First-principles data

formula, symmetry, theory, remark, formation energy from the elements [eV per atom]
Co2YMg2, "I4/mmm, tetragonal", MACE-MPA-0 (machine-learned potential), -, 0.02
In2Si2Te3S3, "Cm, monoclinic", r²SCAN+D3(BJ), -, -0.53
FeYSi, "P4/nmm, tetragonal", HSE06, -, -0.29
GeZr4S3Se7, P3m1, r²SCAN+rVV10, -, -1.38
L10 IrTa, -, HSE06, doubtful: it includes the strain energy of another functional's geometry, -0.73
Sc2PC, "R-3m, rhombohedral", r²SCAN, -, -1.01
Cu2TlAlTe4, I-42m, PBEsol, -, -0.18
InRu3Sc2, "Cmmm, orthorhombic", r²SCAN, -, -0.43
V2HfC, "Cmmm, orthorhombic", LAK, doubtful: it includes the strain energy of another functional's geometry, -0.41
hafnium germanate, "I-4m2, tetragonal", mBEEF, -, -2.76
Hg2Ca2SiGe, "P-6m2, hexagonal", LDA, -, -0.53
SnAlTi4, "C2/m, monoclinic", rev-vdW-DF2, -, -0.30